Calculated properties

the reaction MoH2Cp2* + O* → MoH2(cyclo[CCHCHCHCH])(Cp)* + OH* on Mo(111)
functional: harmonic transition-state theory on r2SCAN+rVV10//rev-vdW-DF2
remark: the same calculation in rev-vdW-DF2 missed its lab check on barriers
log10 of the forward rate constant in s⁻¹ (200 °C, per site at unit coverages): 5.9
log10 of the forward rate constant in s⁻¹ (300 °C, per site at unit coverages): 7.1
log10 of the forward rate constant in s⁻¹ (400 °C, per site at unit coverages): 8.0
log10 of the backward rate constant in s⁻¹ (300 °C, per site at unit coverages): -5.5